{"compound": "K2NiH5", "space_group": "P4/mmm, #123", "method": "r2SCAN", "frequency of the most intense Raman mode above 50 cm⁻¹ [1/cm]": 1924, "Raman scattering efficiency of the strongest peak above 50 cm⁻¹ [10⁻⁹ per cm and steradian]": 335.0, "total Raman dS/dΩ (non-LO modes with ω > 50 cm⁻¹) [10⁻⁹ per cm and steradian]": 912.3, "strongest-peak-to-total Raman area ratio A_peak/A_total [%]": 37, "highest Γ-point phonon frequency without LO–TO splitting [1/cm]": 1977}